At the r²SCAN+U level, HfVO4 (space group P2/c, No. 13) shows a cV(298 K) of 0.372 kJ/(kg K).
According to r²SCAN+rVV10, K2AgAs (space group Cmcm) has a cV(298 K) of 0.372 kJ/(kg K).